4H-carborundum, defect pair of a F atom occupying a C lattice site and a P atom occupying a C lattice site, 4H polytype, charge +1, spin 1/2, on the quasi-cubic site of C and the quasi-cubic site of C, about C1 symmetry, nucleus: C with 4 Si at 1.86 to 1.90 Å, 1.86 Å from the atom with the most spin by r²SCAN on HSE06 geometries (remark: in a test radical the isotropic part was over 25% off the all-electron value) => isotropic ¹³C hyperfine coupling constant 44.5 MHz, axial component b of the carbon-13 hyperfine tensor (A∥ = a + 2b) 4.77 MHz
diamond (carbon), defect pair of Ge on a lattice site and Mg on a lattice site, charge +1, spin 1/2, about Cs symmetry, nucleus: C with 3 C at 1.47 to 1.64 Å, 1 Mg at 1.83 Å and 1 Ge at 2.35 Å, 3.01 Å from the atom with the most spin, mean of 2 alike by HSE06 => isotropic ¹³C hyperfine coupling constant 9.21 MHz, axial component b of the carbon-13 hyperfine tensor (A∥ = a + 2b) 6.68 MHz, net spin within the atom's Voronoi cell 0.052 electrons, PAW-sphere s spin population of the atom 0.003 electrons, integrated p spin density inside the atomic PAW sphere 0.034 electrons